{"formula": "tin(IV) sulfide", "sg": "Fd-3m, No. 227", "case": "+1% (001) biaxial strain, out-of-plane dimension fixed", "xc": "PBEsol", "energy difference ΔE with respect to the unstrained lattice [meV atom⁻¹]": 1.302, "mean in-plane stress (negative in compression) [GPa]": 0.852}